Calculated properties

interstitial H in amorphous In-Hf oxide (In:Hf = 5:1) | HSE06 (relaxed in HSE06) (remark: a learned potential made the glass; not checked against measurements; the RPA puts such levels lower in energy; some of its traps are shallow in r2SCAN, and may ionise in a larger cell) | site-to-site standard deviation of the +1/-1 thermodynamic transition level 0.25 eV | site-to-site variation (standard deviation) of the +1/-1 level, after any energetically favorable hop at each charge 0.23 eV
reaction Ir(hfac)(CO)2* + O* → Ir(CO)2* + CF3C(O)2CHC(CF3)O* on Ir(100), hfac: hexafluoroacetylacetonate | optB88-vdW//rev-vdW-DF2 (remark: the same calculation in rev-vdW-DF2 missed its lab check; only an estimate, as no saddle converged) | reaction barrier referenced to the separately adsorbed reactants 1.59 eV
interstitially incorporated O close to where the SiO<sub>2</sub> film meets the 4H-SiC(1-100) substrate, 0.0 Å into the 4H-SiC from interface 2, bonded to 1 C + 1 Si at charge +1, bonded to 2 Si at charge -2 | HSE06 (remark: one site in one model; one charge is only metastable; this method missed its lab check) | thermodynamic transition level ε(+1/0) relative to the 4H-SiC valence band maximum -0.11 eV | +1/0 charge-transition level with respect to the 4H-SiC CBM, positive below it 3.25 eV | ε(+1/0) − E<sub>VBM</sub>, a-SiO<sub>2</sub> 2.39 eV | trap level (+1/0) below E<sub>C</sub> of a-SiO<sub>2</sub> 5.09 eV
wurtzite aluminium nitride, complex of a nitrogen vacancy and lithium on the aluminum site, charge +2, spin 1/2, about Cs symmetry, nucleus: Al with 4 N at 1.86 to 1.90 Å, 1.9 Å from the atom with the most spin, mean of 2 alike | PBEsol on HSE06 geometries | ²⁷Al quadrupolar coupling constant 4.63 MHz | net spin within the atom's Voronoi cell -0.001 electrons
parallel two-layer GaS with the top layer sliding from BccB to CaaC over an AbbA bottom layer, under a vertical pressure of 2 GPa, sites lettered from the bottom, anions in capitals | r²SCAN+rVV10 (remark: this method missed its lab check) | shear domain-wall width w from the Frenkel-Kontorova (FK) model 3.14 nm
gaseous Mo(CO)4(NH3), name: amminetetracarbonylmolybdenum | binary-encounter-Bethe (BEB) theory on G0W0 levels//ωB97X-D3(BJ) (remark: not checked against measurements) | electron-impact ionisation rate coefficient for Maxwellian electrons at kT = 2 eV 1.5e-15 m³/s | electron-impact ionisation rate coefficient for Maxwellian electrons at kT = 3 eV 7.8e-15 m³/s | electron-impact ionisation rate coefficient for Maxwellian electrons at kT = 5 eV 3.7e-14 m³/s | electron-impact ionisation rate coefficient for Maxwellian electrons at kT = 10 eV 1.6e-13 m³/s
amorphous indium-gallium oxide (1:5 In:Ga), Ga atom (bonded to 4 O; 3.40 Å from the defect) at interstitial H (charge +1; as a hydroxyl; nearest metals Ga at 2.4 Å, Ga at 2.5 Å, In at 2.5 Å, Ga at 2.7 Å and Ga at 3.3 Å) | r2SCAN (remark: such values missed their lab check; a learned potential made the glass) | gallium-71 quadrupolar coupling C_Q 17.8 MHz | EFG asymmetry parameter η 0.34
4H-carborundum, complex of phosphorus on the carbon site and chlorine on the carbon site, 4H polytype, charge 0, on the C site with 4 Si at 1.88 to 1.90 Å and the C site with 4 Si at 1.89 Å, atom: Si with 2 C at 1.81 Å, 1 P at 2.10 Å and 2 Si at 2.42 to 2.43 Å, 2.1 Å from the defect | r²SCAN ΔSCF (remark: such values missed their lab check; the frozen core may make Si's shifts 10 to 20% too large) | Si 2p binding energy shift with respect to the corresponding site in the pristine bulk -1.24 eV | Si 2p binding energy minus its site-averaged value in the defect-free lattice -1.22 eV | initial-state contribution to the Si 2p core-level shift relative to the same site in the perfect crystal -0.77 eV | screening contribution to the Si 2p binding-energy shift with respect to the corresponding site in the pristine crystal -0.47 eV
hafnium(IV) oxide (space group Pca2<sub>1</sub>, no. 29), titanium on the hafnium site, charge -2, spin 1, about C1 symmetry, nucleus: Hf with 7 O at 2.04 to 2.23 Å, 3.88 Å from the atom with the most spin | PBEsol on HSE06 geometries (remark: the electron may be partly the host's own) | net spin within the atom's Voronoi cell 0.008 electrons
gaseous InCl2(NiPr2), name: dichloro(diisopropylamido)indium | G0W0@ωB97X-D3(BJ)//ωB97X-D3(BJ) (remark: not checked against measurements) | ionization energy of occupied level 26, counted from the highest, degenerate levels grouped 25.4 eV | ionization energy of occupied level 27, counted from the highest, degenerate levels grouped 25.4 eV | ionization energy of occupied level 28, counted from the highest, degenerate levels grouped 25.6 eV | ionization energy of occupied level 29, counted from the highest, degenerate levels grouped 25.8 eV | ionization energy of occupied level 30, counted from the highest, degenerate levels grouped 28.0 eV
α-quartz germanium(IV) oxide (space group P3<sub>1</sub>21, no. 152), magnesium on the germanium site, charge -1, spin 1/2, about C2 symmetry, nucleus: Ge with 4 O at 1.73 to 1.74 Å, 4.43 Å from the atom with the most spin, mean of 2 alike | r²SCAN on HSE06 geometries (remark: the isotropic part lacks core polarization) | ⁷³Ge Fermi contact hyperfine interaction 0.80 MHz | b(⁷³Ge) (hyperfine tensor with A∥ = a + 2b) 0.01 MHz
gas-phase silylation reaction WBr5 + SiHCl3 → W(SiCl3)Br4 + HBr | ωB97X-D3(BJ) | activation entropy ΔS‡ at 298 K and 1 bar for the doublet pathway from isolated reactants -179.2 J/(mol K) | zero-point energy correction to the activation enthalpy from separated reactants (doublet pathway) -6.9 kJ mol⁻¹
SiH<sub>3</sub>Cl surface species on the mixed Ni–Si termination of NiSi(111) with cyclopentadienyl (Cp) preadsorbed at an areal density of 1.9 nm⁻², 1.54 nm² cell | rev-vdW-DF2 (remark: an adsorbed state may be short-lived) | q<sub>ads</sub> (Bader) -0.21 e | change in work function due to adsorption 0.38 eV
wurtzite BeO (space group P63mc), K on Be's site | DD-RSH-CAM (remark: a lower state may be missing; a further charge may be stable; this method missed its lab check) | maximum stable charge state 2 e | minimum stable charge state -1 e
rock-salt magnesium monoxide, complex of sodium on the magnesium site and sodium on the magnesium site, in its lowest form at each charge | HSE06 (remark: the pair may not be bound; not checked against measurements) | relaxation volume in charge state -2 with the Fermi level at the valence band maximum 12.8 Å3 | relaxation volume ΔV<sub>rel</sub> of the -2 charge state, Fermi energy at the conduction band edge -7.8 Å3 | biaxial strain coefficient of the defect formation energy ((001) plane, tensile positive), lowest value over all orientations, charge state -2, Fermi energy at the valence-band edge -187 meV/% | biaxial strain coefficient of the defect formation energy ((001) plane, tensile positive), highest value over all orientations, charge state -2, Fermi energy at the valence-band edge -180 meV/% | strain derivative of the defect formation energy for uniaxial stress along [110] (tensile strain positive), charge state -2, E<sub>F</sub> at the VBM, minimum over defect orientations -99 meV/% | max. dE_f/dε over orientations (uniaxial stress ∥ [110], tensile ε > 0, q = -2, E<sub>F</sub> = E<sub>VBM</sub>) -79 meV/%
Cl-adsorbed Rh(111) (θ = 16.1 Cl/nm², initially adsorbate-free surface), 0.75 nm² cell | r²SCAN+rVV10 (remark: a rebuilt layer, which a real surface needn't reach; r2SCAN+rVV10's magnetism here may be an artefact) | n<sub>bb</sub>,broken per simulation cell 17
vacancy on the Si site with added H near the Si<sub>2</sub>N<sub>2</sub>O/Si(001) interface, 3.5 Å into the Si from interface 1 | r2SCAN (remark: one site in one model; not checked against measurements) | binding energy of H relative to a free H atom (positive if bound), charge state -2 before and after binding 3.26 eV
amorphous indium-gallium oxide (1:2 In:Ga), O atom (neighbours Ga at 1.88 Å (which has 4 O), Ga at 1.93 Å (4 O), In at 2.12 Å (6 O); 2.1 Å from the defect) at an O vacancy (charge +2; the missing O was bonded to 3 In and 1 Ga; nearest metals Ga at 2.3 Å, In at 2.3 Å, In at 2.4 Å, In at 2.7 Å and Ga at 2.9 Å) | LAK with a full core hole on r²SCAN geometries (remark: such values missed their lab check; a learned potential made the glass) | E<sub>onset</sub>(with defect) − E<sub>onset</sub>(without defect) for the same atom's O K-edge absorption -0.31 eV | ΔE<sub>centroid</sub> (O K-edge XAS, relative to the same atom without the defect) -0.29 eV
interstitial O near the interface of HfO2 on Ge(001), 0.5 Å into the Ge from interface 1, the upper (001) face of Ge against HfO2, bonded to 2 Ge at charge +2, bonded to 1 Ge + 1 Hf at charge -2, Fermi level at the VBM of Ge, against O2 molecules | HSE06 (remark: one site in one model; the defect moves or rebonds away from this site; its depth differs with its charge; not checked against measurements) | E<sub>f</sub> (q = -1) -1.35 eV | E<sub>f</sub> (q = -2) -1.09 eV
hydroxylated anatase-phase TiO<sub>2</sub> (001), terminal OH site density 4.7 per nm², reaction OH* + MeSO3H → O3SMe* + H2O (surface group's replacement), 1.28 nm² cell | r²SCAN+rVV10 (remark: the saddle covers only a later part of the step) | d(H–O) at the TS (bond formed) 0.99 Å | d(Ti–O) at the TS (bond formed) 2.78 Å | R(O-H) in the transition-state geometry, bond broken 1.69 Å | R(Ti-O) in the transition-state geometry, bond broken 2.11 Å | lower bound on the imaginary vibrational wavenumber of the transition state 48 cm⁻¹
alpha-Al2O3 (space group R-3c), Cl on O's site next to N on O's site, in its lowest form at each charge | r2SCAN (remark: not checked against measurements) | lowest eigenvalue of the elastic dipole tensor in charge state 0 (positive for lattice expansion) 14.6 eV | intermediate principal elastic dipole component, charge 0 (sign convention: positive = expansive) 22.8 eV | largest principal value of the elastic dipole tensor in charge state 0 (positive for lattice expansion) 29.7 eV
TaN (space group P-6m2), interstitial In | r2SCAN (remark: not checked against measurements; it pushes an atom of N off its site) | heat of solution of In from bulk indium 15.55 eV
the gas-phase dissociative electron attachment e⁻ + TeCl(NiPr2) → TeCl⁻ + NiPr2 | PBE0-D3(BJ)//ωB97X-D3(BJ) (remark: not checked against measurements) | thermodynamic energy threshold E<sub>thr</sub> at 0 K -0.31 eV
gas-phase dissociative ionization e⁻ + InCl(NMe2)2 → InCl(NMe2) + NMe2⁺ (rearranged) + 2 e⁻ | r²SCAN-D4//ωB97X-D3(BJ) (remark: not checked against measurements) | thermodynamic energy threshold E<sub>thr</sub> at 0 K 7.83 eV